Computed values

At the DFT (r2SCAN) level, K2Pb(SeO3)2 [R-3m] shows an electrons per atom (filled shells, K 3p) of 6.0, a band centre from the valence band top (filled shells, K 3p) of -12.48 eV, an electrons per atom (filled shells, Pb 6s) of 1.9, a band centre from the valence band top (filled shells, Pb 6s) of -5.63 eV, an electrons per atom (filled shells, Pb 6p) of 0.9 and a band centre from the valence band top (filled shells, Pb 6p) of -3.71 eV.
According to r²SCAN+U+rVV10, MgInVCl6 [C2] has an electrons per atom (filled shells, In 5s) of 1.9, a band centre from the valence band top (filled shells, In 5s) of -1.97 eV, an electrons per atom (filled shells, In 5p) of 0.7, an electrons per atom (filled shells, V 3d) of 3.4, a band centre from the valence band top (filled shells, V 3d) of -2.49 eV and an electrons per atom (filled shells, Cl 3p) of 5.5.
According to DFT (r2SCAN), Ba3Zn5Sc2O11 [F-43m] has an electrons per atom (filled shells, O 2p) of 5.3 and a band centre from the valence band top (filled shells, O 2p) of -2.11 eV.
According to r²SCAN+rVV10, Tl9ScTe6 [I4/m] has an electrons per atom (filled shells, Tl 6s) of 1.8, a band centre from the valence band top (filled shells, Tl 6s) of -5.21 eV, an electrons per atom (filled shells, Tl 6p) of 1.2, an electrons per atom (filled shells, Sc 3d) of 1.6, a band centre from the valence band top (filled shells, Sc 3d) of -2.16 eV and an electrons per atom (filled shells, Te 5s) of 1.7.
At the DFT (r2SCAN) level, CoIrZnGa [F-43m] shows an electrons per atom (filled shells, Co 3d) of 7.9, a band centre from the Fermi level (filled shells, Co 3d) of -1.92 eV, an electrons per atom (filled shells, Ir 5d) of 8.3, a band centre from the Fermi level (filled shells, Ir 5d) of -2.98 eV, an electrons per atom (filled shells, Zn 3d) of 9.9 and a band centre from the Fermi level (filled shells, Zn 3d) of -7.47 eV.
According to DFT (r2SCAN), La5Zn4In [P4/mmm] has an electrons per atom (filled shells, La 5d) of 2.6, a band centre from the Fermi level (filled shells, La 5d) of -1.55 eV, an electrons per atom (filled shells, La 4f) of 0.1, a band centre from the Fermi level (filled shells, La 4f) of -0.92 eV, an electrons per atom (filled shells, Zn 3d) of 9.9 and a band centre from the Fermi level (filled shells, Zn 3d) of -7.16 eV.
At the DFT (r2SCAN) level, Cu2MnSnSeS3 [Cm] shows an electrons per atom (filled shells, Cu 3d) of 9.7, a band centre from the valence band top (filled shells, Cu 3d) of -1.84 eV, an electrons per atom (filled shells, Mn 3d) of 5.3, a band centre from the valence band top (filled shells, Mn 3d) of -3.24 eV, an electrons per atom (filled shells, Sn 5s) of 1.3 and a band centre from the valence band top (filled shells, Sn 5s) of -8.95 eV.
At the DFT (r2SCAN) level, BaMg2Ni [Cmcm] shows an electrons per atom (filled shells, Ba 5p) of 6.0, a band centre from the Fermi level (filled shells, Ba 5p) of -13.88 eV, an electrons per atom (filled shells, Ni 3d) of 9.2 and a band centre from the Fermi level (filled shells, Ni 3d) of -1.30 eV.
According to DFT (r2SCAN), KCu4AsS4 [P2_1] has an electrons per atom (filled shells, As 4p) of 2.9, an electrons per atom (filled shells, S 3p) of 4.8 and a band centre from the valence band top (filled shells, S 3p) of -3.93 eV.
At the DFT (r2SCAN) level, Sc2Rh5InB2 [P4/mbm] shows an electrons per atom (filled shells, In 5p) of 2.3, a band centre from the Fermi level (filled shells, In 5p) of -3.39 eV, an electrons per atom (filled shells, B 2p) of 2.4 and a band centre from the Fermi level (filled shells, B 2p) of -4.35 eV.
According to r²SCAN+U, Cs2AcPu2O7 [I4/mmm] has an electrons per atom (filled shells, Cs 5p) of 5.9, a band centre from the valence band top (filled shells, Cs 5p) of -8.46 eV, an electrons per atom (filled shells, Ac 6d) of 1.0, a band centre from the valence band top (filled shells, Ac 6d) of -3.55 eV, an electrons per atom (filled shells, Ac 5f) of 0.3 and a band centre from the valence band top (filled shells, Ac 5f) of -2.99 eV.
At the DFT (r2SCAN) level, CaYZnAl [P4mm] shows an electrons per atom (filled shells, Y 4d) of 2.4, a band centre from the Fermi level (filled shells, Y 4d) of -1.82 eV, an electrons per atom (filled shells, Zn 3d) of 10, a band centre from the Fermi level (filled shells, Zn 3d) of -7.21 eV, an electrons per atom (filled shells, Al 3p) of 2.7 and a band centre from the Fermi level (filled shells, Al 3p) of -1.66 eV.